Calculated properties

| formula | space group | case | method | remark | result |
|---|---|---|---|---|---|
| YCN2F | P2_1/m | Zr-on-Y substitution (ZrY) | HSE06 | - | E(+1/0) - E_VBM 3.24 eV; E_CBM - E(+1/0) 1.31 eV |
| Sr3AlP3 | Cmce | Al on P's site, site 8f at 0 0.21 0.4 | HSE06 | - | E(+4/+3) - E_VBM 0.12 eV; E_CBM - E(+4/+3) 1.67 eV; E(+1/0) - E_VBM 0.79 eV; E_CBM - E(+1/0) 1.01 eV; E(0/-1) - E_VBM 1.22 eV; E_CBM - E(0/-1) 0.58 eV |
| BaMo3O10 | P21/c | N on O's site, site 4e at 0.37 0.12 0.11 | HSE06 | - | E(+3/+2) - E_VBM 1.97 eV; E_CBM - E(+3/+2) 1.80 eV |
| Ag5YSr2S6 | C2/m | Li-on-Sr substitution (LiSr) | r²SCAN with HSE06 band edges | - | E(0/-1) - E_VBM 0.06 eV; E_CBM - E(0/-1) 2.23 eV |
| AlInN2 | I-42d | N on the In site (NIn) | HSE06 | - | E(+2/+1) - E_VBM 0.53 eV; E_CBM - E(+2/+1) 2.01 eV; E(+1/0) - E_VBM 1.29 eV; E_CBM - E(+1/0) 1.24 eV; E(0/-1) - E_VBM 2.20 eV; E_CBM - E(0/-1) 0.34 eV |
| CdZn4Te4Se | Imm2 | Al on Zn's site, site 4d at 0 0.4 0.03 | r²SCAN+rVV10 with HSE06 band edges | - | E(+1/0) - E_VBM 2.01 eV; E_CBM - E(+1/0) 0.02 eV |
| LaSb3Te6 | P2_1/m | native La interstitial (La_{i}) | r²SCAN+rVV10 with HSE06 band edges | further charges may be stable | E(+3/+1) - E_VBM 0.45 eV; E_CBM - E(+3/+1) 0.39 eV |
| CdMg4S5 | I-4m2 | Al-on-Mg substitution (AlMg), site multiplicity 4, Wyckoff letter e, coordinates 0 0 0.4 | DD-RSH-CAM | - | E(+1/0) - E_VBM 4.64 eV; E_CBM - E(+1/0) 0.09 eV; E(0/-1) - E_VBM 4.65 eV; E_CBM - E(0/-1) 0.07 eV |